Simulation summary

| crystal | symmetry | system | method | remark | result |
|---|---|---|---|---|---|
| (100) Ca6 Nb1 O8 surface | Fm-3m | top layer Ca2NbO4, then O, from the bulk band edges | HSE06 | - | electron affinity χ 1.66 eV |
| Cu6 Sc5 Ti1 | Immm | neutral scandium vacancy, Wyckoff position 4j (0.5, 0, 0.16), Sc-rich limit | r2SCAN | - | formation energy E_f 1.65 eV |
| ordered Hf0.5Zr0.5O2 | Pc | hydrogen-vacancy pair (H_i–V_Zr), atomically ordered alloy | HSE06 | the host may rearrange around v_Zr–H_i(+2); a lower state of v_Zr–H_i(+2) may be missing; shallow levels aren't counted | q_max (most positive stable charge) 2 e |
| Y6MoO12 | R-3 | - | r2SCAN | - | E above hull 0.0 meV/atom; cohesive energy (E_coh) 6.95 eV per atom; volumetric mass density 5.33 g cm⁻³ |